DFT results

* SrPdTeF [P4/nmm]: DFT-r2SCAN net magnetization 0.00 Bohr magnetons per atom
* SrBiSb [P21/m]: DFT-r2SCAN net magnetization 0.00 Bohr magnetons per atom
* GaP₂H₃ [Cc]: DFT-r2SCAN net magnetization 0.00 Bohr magnetons per atom
* Th₃Se₂S₄ [P3m1]: DFT-HSE06 calculated energy band gap 3.43 eV
* MnNiGa₃ [P3m1]: DFT-r2SCAN formation energy per atom -0.26 eV atom⁻¹
* Al₂O₂BrCl [Pm]: DFT-HSE06 calculated smallest direct gap 4.76 eV
* Rb₂PdI₃Cl [Amm2]: DFT-HSE06 calculated smallest direct gap 1.99 eV
* TlBa₂TaO₆ [Fm3̄m]: r²SCANh formation energy per atom -2.68 eV atom⁻¹
* Ba2NiF6 [I4/mmm]: r²SCAN+U density 5.54 g/cm^3
* ZrI₂ [P2₁/m]: DFT-HSE06 net magnetization 0.00 Bohr magnetons per atom
* Li₇Fe₆O₁₃ [R3̄]: r²SCAN+U density 4.23 g/cm^3
* double perovskite Sr₂LaBiO₆: DFT-PBE density 6.31 g/cm^3, atomization energy per atom 5.24 eV atom⁻¹
* LaPtSb [P6₃mc]: r²SCAN+rVV10 formation energy per atom -1.29 eV atom⁻¹
* Li₄Ni₃GaGe₂ [R3m]: a learned potential, on a structure that the potential relaxed and DFT didn't mean atomic volume of the structure optimised with a machine-learned potential and not with DFT 12.16 A^3/atom, MLIP formation energy (MLIP-relaxed structure, no DFT relaxation) -0.379 eV atom⁻¹, MLIP energy above competing phases (MLIP-relaxed structure, no DFT relaxation) 27 meV/atom
* La3CuSiS7 [P63]: r²SCANh calculated smallest direct gap 2.78 eV, density 4.49 g/cm^3, formation energy with respect to competing phases -57 meV/atom
* BaRh₂O₄ [R3̄m]: DFT-r2SCAN net magnetization 0.00 Bohr magnetons per atom